{"formula": "ZrSi2", "sg": "Cmcm", "case": "B_Si, 4c silicon site, first neighbor another silicon atom 2.60 Å away", "xc": "RPBE + defect scattering theory", "remark": "not checked against measurements; may not be converged with the cell's size", "orientationally averaged specific residual resistivity (dilute limit) [μΩ cm per at.%]": 2.15}
{"formula": "Rh(111) with an adatom", "case": "added Rh atom (originally bonded to 3 Rh) carrying 2 Cl and 2 PMe3, 1.55 nm² slab cell", "xc": "r2SCAN+rVV10", "remark": "a state may be metastable; its electronic state is in doubt; r2SCAN+rVV10's magnetism here may be an artefact", "net Bader charge on the Rh atom [e]": 0.26, "summed ligand Bader charge [e]": -0.29, "outward displacement Δz of the rhodium atom [Å]": 0.47, "shortest surface bond of the Rh atom [Å]": 2.71, "number of surface bonds retained by the Rh atom": 2}
{"formula": "third transition state in the aqueous cleavage of the Si-N bond of SiF3-NHSiH3 (a cluster model of silicon nitride) by acetic acid", "case": "3 further explicit waters, etchant at 1 mol/L, associative path; at this point: H transfer", "xc": "B3LYP-D4/C-PCM", "internuclear distance of the scissile Si–N bond to the leaving group [Å]": 1.792, "imaginary frequency magnitude [cm^-1]": 952}
{"formula": "gas-phase dissociation BCl2(NEt2)⁺ → BCl2 + NEt2⁺ (rearranged)", "xc": "ωB97M-V//ωB97X-D3(BJ)", "remark": "not checked against measurements", "dissociation energy (T = 0 K) [eV]": 1.62}
{"formula": "amorphous InZnO_x (In/Zn = 1/3)", "case": "O atom (bonded to 1 In and 3 Zn; 2.13 Å from the defect) at interstitial H (charge -1; as a hydroxyl; nearest metals Zn at 2.4 Å, In at 2.5 Å, Zn at 2.6 Å, In at 2.6 Å and Zn at 2.8 Å)", "xc": "HSE06 on r2SCAN geometries", "remark": "such values missed their lab check; a learned potential made the glass; metals trap two of the electrons, and in HSE06 such forms are almost never as stable as charge +1; includes a lasting rearrangement of the glass", "electric quadrupole coupling constant C_Q of the O-17 nucleus [MHz]": -2.15}
{"formula": "the reaction Pt(CH2CHCH2)* + H* → Pt* + CH3CHCH2* on Si-terminated PtSi(011) (axes b < a < c)", "xc": "optB88-vdW//rev-vdW-DF2", "remark": "the same calculation in rev-vdW-DF2 missed its lab check; the saddle is mainly another motion than the bond's breaking", "E_act vs. separately adsorbed reactants [eV]": 1.47}
{"formula": "dissociation step TiBr(a) → Ti(a) + Br(a) on TiAl(110) (γ phase, Al termination)", "xc": "harmonic transition-state theory on RPBE//rev-vdW-DF2", "log10(k_1/s⁻¹), forward step, T = 200 °C": 3.0, "log10(k_1/s⁻¹), forward step, T = 300 °C": 4.6, "log10(k_1/s⁻¹), forward step, T = 400 °C": 5.7, "base-10 logarithm of the per-site reverse rate constant in s⁻¹ at 300 °C and unit coverages": 12.6}
{"formula": "SiH2OC(CH3)(CHC(CH3)(O))/Ir(111)", "xc": "rev-vdW-DF2", "remark": "this method missed its lab check; a pose with a barely broken bond is lower; some starts fell apart, so it may be short-lived", "reaction energy of formation from gaseous CH4, H2O, SiH4 and H2 [eV]": 2.35}